DFT results

1. Sb4Se3Te3, freestanding sheet: DFT-PBEsol (remark: doubtful) CBM depth below vacuum 4.59 eV
2. Zr7C2N5 (P-1, no. 2), P_N center (site 1 of 3), substitution level 1/10: SevenNet-0 (machine-learned potential) ΔE_sub 2.20 eV